First-principles data

| crystal | symmetry | method | remark | formation energy referenced to the Cmmm phases of Na3TlI4 and Li3TlI4 [meV per atom] |
|---|---|---|---|---|
| Na2LiTlI4 | Cmmm | DFT-r2SCAN | doubtful: the cell and its end members may not have kept one structure | -9.648 |